First-principles data

r2SCAN+rVV10 run on SrRuO3/t-PbTiO3 (P4mm)/SrRuO3 (001) junction with RuO2-terminated electrodes at zero bias (short circuit), 25 cation planes thick, ending in PbO, cubic perovskite SrRuO3 strained to fit the film, abrupt single-domain model, planes counted from the interface that the polarization points away from (remark: not checked against measurements) finished: mean Bader charge per cation in cation plane 1 = 1.46 e, mean Bader charge per cation in cation plane 2 = 2.30 e, mean Bader charge per cation in cation plane 3 = 1.43 e, mean Bader charge per cation in cation plane 4 = 2.30 e, mean Bader charge per cation in cation plane 5 = 1.43 e, mean Bader charge per cation in cation plane 6 = 2.30 e
r2SCAN+rVV10 run on NH2/NH-terminated amorphous Si3N4 (4.3 NH2/nm², 4.3 NH/nm²), reaction [C2H3O2]* + HfCp2Cl2 → Cl* + [C2H3O2]Hf(C5H5)2Cl (HfCp2Cl2 = dichlorobis(cyclopentadienyl)hafnium) at a full inhibitor layer of acetic acid (bound by AcOH + NH2* → C2H3O2* + NH3; 4.3 per nm²), less one molecule per cell,, 1.16 nm² cell (remark: not checked against measurements; its edge-sharing tetrahedra may be unusually reactive; one patch of a glass that a learned potential made; the slab has a lower form) finished: ETS − E(separated reactants) = 1.58 eV, Ea from the adsorbed state = 2.63 eV, reaction energy from the separated reactants to the adsorbed products = -0.48 eV, net reaction energy with reactants and products at infinite separation = 0.33 eV
r2SCAN on HSE06 geometries run on corundum (aluminum(III) oxide), vacancy–C defect pair (Va_Al–C_Al), charge -1, spin 1/2, about C1 symmetry finished: total spin population on the Al atoms = -0.01 electrons, total spin population on the C atoms = 0.00 electrons, total spin population on the O atoms = 1.01 electrons
harmonic transition-state theory on r2SCAN+rVV10//rev-vdW-DF2 run on dissociation of adsorbed CH3NCH2 into adsorbed CH3NCH and H on the N/Ti-terminated TiN(100) surface (remark: the same calculation in rev-vdW-DF2 missed its lab check on barriers) finished: log₁₀ of the forward rate constant kf (s⁻¹) at 200 °C = 1.2, log₁₀ of the forward rate constant kf (s⁻¹) at 300 °C = 3.1, log₁₀ of the forward rate constant kf (s⁻¹) at 400 °C = 4.4, base-10 logarithm of the per-site reverse rate constant in s⁻¹ at 300 °C and unit coverages = 6.5, log₁₀ of the surface reaction probability per collision from the gas phase at 300 °C = -4.0
DD-RSH-CAM run on zinc-blende AlP (F-43m), interstitial F (remark: a lower state may be missing; this method missed its lab check) finished: max. stable charge state q = 1 e, lower end of the stable charge-state range = -1 e
transition-state theory with Eckart tunneling on PW6B95-D3(BJ)//ωB97X-D3(BJ) run on gas-phase reaction Zr(N(CH3)2)4 + cyclo[NHSiH2NHSiH2] → Zr(NHSiH2NHSiH2N(CH3)2)(N(CH3)2)3, second reactant: a molecular model of a silazane ring of two Si; surface modeled: silicon nitride (remark: not checked against measurements; a structure keeps a stray imaginary mode; overstated, as the saddle lies below the reactants) finished: log10 rate constant (cm3 molecule-1 s-1, 100 °C, high-P limit) = -9.6, log10 rate constant (cm3 molecule-1 s-1, 200 °C, high-P limit) = -9.7, log10 rate constant (cm3 molecule-1 s-1, 300 °C, high-P limit) = -10.4, log10 rate constant (cm3 molecule-1 s-1, 400 °C, high-P limit) = -11.3
DFT-r2SCAN run on monoclinic HfO2 (P21/c), Si on Hf's site next to Ta on Hf's site, charge +1, C1 symmetry, local vibrational mode: the highest of 2, mainly a stretch of O-Si finished: squared amplitude of the normalised mass-weighted eigenvector on one O atom at a distance of 1.64 Å from the defect Si = 0.73, kinetic energy distribution (KED) fraction for the Si atom in the defect = 0.18, squared amplitude of the normalised mass-weighted eigenvector on one O atom at a distance of 1.72 Å from the defect Si = 0.04
ωB97M-V//PBE0-D3(BJ) run on gas-phase reaction SiHCl3 → SiCl2 + HCl (remark: not checked against measurements) finished: ΔrH(298 K) = 221.8 kJ/mol
DFT-HSE06 run on 4H-carborundum, interstitial Ag (Ag_i), in its lowest form at each charge (remark: not checked against measurements) finished: ΔEf (q = +1, EF = E_VBM) at a hydrostatic volume change ΔV/V0 = -1.5% = 408 meV, ΔEf (q = +1, EF = E_VBM) at a hydrostatic volume change ΔV/V0 = +1.5% = -393 meV, strain-induced shift in formation energy under -2% in-plane biaxial strain on (001), q = +1, EF = E_VBM = 1116 meV, strain-induced shift in formation energy under +2% in-plane biaxial strain on (001), q = +1, EF = E_VBM = -898 meV, formation energy change ΔE_form at the VBM for defect charge +1 (uniaxial stress ∥ [100], -1% strain) = 266 meV, formation energy change ΔE_form at the VBM for defect charge +1 (uniaxial stress ∥ [100], +1% strain) = -166 meV
DFT-r2SCAN run on amorphous InGaZnO4, Ga atom (bonded to 4 O; 3.30 Å from the defect) at an O vacancy (charge 0; the missing O was bonded to 3 In and 1 Ga; nearest metals In at 1.8 Å, In at 2.0 Å, In at 2.2 Å, Ga at 2.4 Å and Ga at 3.3 Å) (remark: such values missed their lab check; a learned potential made the glass) finished: gallium-71 quadrupolar coupling C_Q = 20.2 MHz, quadrupolar asymmetry = 0.42
r2SCAN with HSE06 band edges run on anatase (titanium(IV) oxide), interstitial Si (Si_i), in the growth that favours it most, with chemical potentials relative to the elements of -1.08 eV for Si (remark: a lower state may be missing; not checked against measurements) finished: ΔEf(q = +4) with the Fermi energy at the VBM = -13.47 eV, defect formation enthalpy with the Fermi energy at midgap = -6.20 eV
DD-PBE0 on HSE06 geometries run on diamond cubic Si (Fd-3m), interstitial Nb, charge +1, spin 1, about C3v symmetry, nucleus: Si with 4 Si at 2.34 to 2.46 Å and 1 Nb at 2.81 Å, 2.81 Å from the atom with the most spin, mean of 3 alike (remark: sensitive to the k-mesh; the isotropic part lacks core polarization) finished: isotropic part of the ²⁹Si hyperfine tensor = 1.24 MHz, anisotropic HF interaction constant b for ²⁹Si (defined by A∥ = a + 2b) = -2.15 MHz
HSE06 (partly with r2SCAN force constants) + T-matrix and Boltzmann transport run on β-Ga2O3 (C2/m), vacancy on O's site, threefold (two octahedral Ga neighbors) O site, neutral, 1e20 defects/cm³, 300 K, relaxation-time approximation (remark: the same calculation in r2SCAN missed its lab check; a lower structure may have been missed; this charge state may not be the stable one) finished: frequency up to which the spectral thermal conductivity integrates to 50% of κ_lat = 2.3 THz, phonon mean free path (MFP) at which cumulative κ reaches 50% of the total = 54 nm
LAK + Boltzmann transport run on L10 TiAl(111) with 8.1 O atoms per nm², deposited at random and annealed, mean of 2 samples, 111 Å² surface cell (remark: the same calculation in r2SCAN missed its lab check on pure metals) finished: 1 − p, with p the Fuchs specularity parameter (0 for specular reflection) = 0.835, direction-averaged (ρ − ρ_bulk)·d per surface of a thick film = 15.21 μΩ cm nm, resistivity increase due to surface scattering times film thickness, per surface, for thick films carrying current along [1-10] = 11.58 μΩ cm nm, resistivity increase due to surface scattering times film thickness, per surface, for thick films carrying current along [11-2] = 18.82 μΩ cm nm
harmonic transition-state theory on r2SCAN+rVV10//rev-vdW-DF2 run on CH3CH(CH2)CH3 transfer from adsorbed Al(CH3CH(CH2)CH3)2F to the Al-terminated Al3Ta(110) surface to leave adsorbed Al(CH3CH(CH2)CH3)F (remark: the same calculation in rev-vdW-DF2 missed its lab check on barriers) finished: log₁₀ of the forward rate constant kf (s⁻¹) at 200 °C = 7.2, log₁₀ of the forward rate constant kf (s⁻¹) at 300 °C = 8.4, log₁₀ of the forward rate constant kf (s⁻¹) at 400 °C = 9.2, base-10 logarithm of the per-site reverse rate constant in s⁻¹ at 300 °C and unit coverages = 10.6, log₁₀ of the surface reaction probability per collision from the gas phase at 300 °C = 0.0
rev-vdW-DF2 run on SiH2(NHtBu)2 adsorbed on bare cubic TaN(100), distorted, coverage 0.65 per nm², intact (remark: the thin slab distorts; the surface is metastable, as it has a lower form) finished: minimum Si-N distance between adsorbate Si and surface N = 1.75 Å
LC-ωPBE-D3(BJ)/SMD//B3LYP-D4 run on Si–O bond-breaking step in the wet etching of SiO2 (modeled by the Si(OSiH3)(OH)2-OSiH3 cluster) by aqueous HF with HCl, 3 further explicit waters, etchant at 1 mol/L, its parts already together, associative path (remark: this method missed its lab check) finished: Gibbs free energy of the product complex relative to the separated reactants at 25 °C = 15.3 kJ/mol
r2SCAN+rVV10 in VASP run on atomic H adsorbed on α-cristobalite SiO2(101) with 2.4 OSiMe3 and 2.4 OH per nm², coverage 0.61 per nm² (remark: not checked against measurements; one of several forms of this termination; at best metastable, as a reacted form is lower in r2SCAN+rVV10) finished: energy of adsorption, negative when adsorption is favorable = -0.13 eV, ΔE_ads relative to ½ H2(g) = 2.21 eV
RPBE run on interstitial O at the coincidence interface of NiAl(110) with Si-terminated 3C-SiC(111), one solute atom per 1.16 nm², matched at 10:14 surface cells, rotated by 10.9°, SiC strained by 1.4% and -0.6% (remark: the same calculation in r2SCAN missed its lab check; an idealized interface, with no sites tried inside the SiC; includes a transfer of charge that parted faces wouldn't have) finished: solute-induced change in the work of separation per solute atom in the Rice-Wang model, solute on the SiC side after fracture (negative = embrittling) = -0.31 eV
optB88-vdW//rev-vdW-DF2 run on Ti(CH3NCH2)(N(CH3)2)Cl2 adsorbed on Si/Ti-terminated C54-TiSi2(131) (axes a < b < c) (remark: the same calculation in rev-vdW-DF2 missed its lab check) finished: reaction energy of formation from solid titanium and the gases CH4, NH3, HCl and H2 = -3.45 eV
DFT-PBEsol run on rutile TiO2 with 2 Ti replaced by Y and 1 oxygen vacancy in a supercell of 8 formula units, lowest arrangement found, (110) film clamped to the lattice of IrO2, space group Cm, the ideal rutile cell's axes a ≤ b (remark: not checked against measurements; the rutile cell is partly reconstructed; functionals disagree on how polar it is; for one orientation of the dopants; undoped rutile TiO2 comes out much too soft; includes local shifts around the defects) finished: average polar shift of Ti in the a direction = 0.096 Å, site-averaged Ti polar displacement δb = 0.031 Å, average polar displacement of Ti along c = 0.000 Å
LDA on r2SCAN+rVV10 geometries run on shorted PbTiO3-based FeCAP (P4mm phase, (001) orientation) with Pt(001) electrodes, 17 cation planes thick, ending in TiO2, at -1% biaxial strain, fcc Pt strained to fit the film, abrupt single-domain model (remark: the same calculation in r2SCAN+rVV10 missed its lab check; includes any change in the interface's bonding) finished: ΔφBn on switching P from pointing toward the electrode to pointing away from it = 0.05 eV
detailed balance with unit sticking on r2SCAN+rVV10//rev-vdW-DF2 run on HCHO adsorbed on Ni(111) (remark: the same calculation in rev-vdW-DF2 missed its lab check on binding energies) finished: log10(k_des/s⁻¹) at 200 °C = 4.0, log10(k_des/s⁻¹) at 300 °C = 6.2, log10(k_des/s⁻¹) at 400 °C = 7.8
DFT-PBEsol run on bcc Mo(110) / AlNi-terminated Cmmm Ni5Al3(001) junction, listed from the bottom up, matched at 14:4 surface cells, strained by up to 2.4%, close-packed rows parallel (remark: the same calculation in r2SCAN missed its lab check; an idealized interface) finished: work of adhesion between lower molybdenum and upper Ni5Al3 = 4.38 J/m2